Computed values

At the DFT (PBEsol) level, TiO₂:Zn,Ta (rutile, 2 Zn_Ti + 4 Ta_Ti in 12 f.u.) (lowest arrangement found, stress-free, space group Cmm2, the ideal rutile cell's axes a ≤ b, single domain at 0 K and fixed strain) (remark: the same calculation in r2SCAN+rVV10 missed its lab check; undoped rutile TiO2 comes out much too soft) shows an average total (electronic + ionic) dielectric constant of 79.9, an εa(0) of 90.9, a static dielectric constant along b of 90.9 and a total (ionic + electronic) dielectric constant in the c direction of 58.0.
At the r2SCAN molecular dynamics level, the recoil ejection of SiCl3 from the surface of hydrogen-terminated Si₀.₅Ge₀.₅ (100)-(2×1) with singly capped dimer atoms, modified by adding 3.3 × 10¹⁴ cm⁻² of HCl (kick along the outward normal to the group SiCl3 as a whole, which has 1 Si-Ge bond to the surface and whose Si lies 1.19 Å below the highest atom, 1.22 nm² cell at 0 K, one trajectory after a recoil of 4.139 eV) shows a ΔPE at 22.79 fs of 0.57 eV, a ΔPE at 46.99 fs of 1.35 eV, a ΔPE at 75.59 fs of 2.13 eV, a ΔPE at 112.99 fs of 2.81 eV and a ΔPE at 170.19 fs of 3.53 eV.
At the r2SCAN+rVV10 with HSE06 band edges level, an interstitial O atom in alpha-GeSe [Pnma, orthorhombic] (remark: a lower state may be missing; unreliable, as a larger cell changes the relaxation energy greatly) shows a structural relaxation energy after a defect of charge -2 captures a hole of 0.56 eV.
At the transition-state theory on rev-vdW-DF2//r2SCAN+rVV10 level, trihydrido(trimethylamine)aluminium adsorbed on a full inhibitor layer of aniline (bound by aniline → C6H6N* + ½ H2; 1.9 per nm²) on Ru(0001) (clean surface) (1.57 nm² cell) (remark: not checked against measurements; with estimated vibrations) shows an Arrhenius activation energy of molecular desorption at 250 °C of 3.20 eV, a log10 k_des (k_des in s⁻¹) for desorption of the intact molecule at 150 °C of -21.2, a log10 k_des (k_des in s⁻¹) for desorption of the intact molecule at 250 °C of -13.9 and a log10 k_des (k_des in s⁻¹) for desorption of the intact molecule at 350 °C of -9.0.
At the HSE06 at r2SCAN's lattice level, a defect pair of an interstitial H atom and an interstitial H atom in wurtzite AlN (charge 0, C3v symmetry, local vibrational mode: the 2nd highest of 3, a rattling of H2 mixed with its rotation, which is far from harmonic, 2-fold degenerate) shows a harmonic frequency of 1316 1/cm.
At the rev-vdW-DF2 level, the reaction 2 Ni(CH2CHCH2)Cp(g) + 4 SiHCl3(g) → Ni2Si(s) + 3 SiCl4(g) + 2 CpH(g) + 2 CH3CHCH2(g) (remark: this method missed its lab check, putting depositions too far uphill) shows an electronic energy change of the reaction, ΔE of -3.57 eV, a ΔG at 200 °C with each gas at 1 bar of -3.95 eV, a ΔG at 300 °C with each gas at 1 bar of -4.08 eV and a ΔG at 400 °C with each gas at 1 bar of -4.19 eV.
At the r2SCAN+rVV10 level, cluster of 4 Sn atoms on Cu(100) (lowest heaped or upright form) shows a minimum intra-cluster Sn-Sn bond length of 2.91 Å, a shortest bond length to surface Cu of 2.48 Å, a cluster charge by Bader (QTAIM) partitioning of 0.50 e, a cluster net spin magnetic moment from Hirshfeld analysis of 0.0 μB and a binding energy of the cluster to the surface, relative to the free cluster in the same frozen geometry (positive if bound) of 7.54 eV.
According to one-shot HSE06 on r2SCAN+rVV10 orbitals and geometries, an m-ZrO₂ (-111) slab in vacuum (P21/c, 6 cation layers) (bare, doped with 2 N for O and 1 O vacancy per 44 Å² cell, dopants in the middle layers) (remark: not checked against measurements; the k-mesh can miss a band edge) has an ionization energy of the surface with the higher vacuum level of 7.62 eV, an IP (surface with the lower vacuum level) of 7.38 eV, an EEA on the high-vacuum-level side of the film of 3.34 eV, an EEA on the low-vacuum-level side of the slab of 3.11 eV and a computed bandgap (counting any surface states) of 4.28 eV.
According to ωB97M-V//ωB97X-D3(BJ), gaseous GaF (name: gallium monofluoride) (remark: not checked against measurements) has an ionization energy (adiabatic) of 10.62 eV.
According to PBEsol on r2SCAN+rVV10 geometries, rutile TiO2 ((110) film strained 25% of the way to the lattice of RuO2, space group Cmmm, the ideal rutile cell's axes a ≤ b) (remark: not checked against measurements; its symmetry isn't settled) has an average Born effective charge of Ti along the a axis of 6.39 e, an average Born effective charge of Ti along the b axis of 6.39 e, an average Born effective charge of Ti along the c axis of 7.63 e, an average Born effective charge of O along the a axis of -3.19 e, an average Born effective charge of O along the b axis of -3.19 e and an average Born effective charge of O along the c axis of -3.81 e.
At the LC-ωPBE-D3(BJ)/SMD//B3LYP-D4 level, acid hydrolysis of the Si–Ge bond in the SiGe cluster model Si(GeH₃)(OH)₂-GeH₃ by aqueous H₃O⁺ (3 further explicit waters, etchant at 1 mol/L, direct path with no adduct) (remark: this method missed its lab check; probably too high, as the hydronium must stay beside the bond) shows a relative Gibbs energy of the pre-reactive complex (25 °C, separated reactants as zero) of 32.5 kJ/mol, a first-step Gibbs energy barrier relative to the infinitely separated reactants (Si–O bond making, Si–Ge bond breaking and H transfer, 25 °C) of 139.6 kJ/mol, a relative Gibbs energy ΔG of the intermediate (bond cleaved, incoming group bound to the central atom, 25 °C, separated reactants as zero) of 128.0 kJ/mol and a G_rel of the product complex (25 °C, reference: infinitely separated reactants) of -39.8 kJ/mol.
At the DFT (r2SCAN) level, Pd/Si-terminated Fe2P-type Pd2Si(0001) under a thin melt-quenched TiN layer (layer of 44 atoms per nm², mean of 2 samples, cut with its top layer 1.75 Å above the next (Pd/Si) layer, termination variant 1, 145 Å² surface cell) (remark: not checked against measurements; a learned potential made the layer; so thin a layer can crystallize, which makes the result depend on the cell) shows a k∥-conserving fraction of electron reflection of 0.40 and a fraction of electron reflection that is interband of 0.50.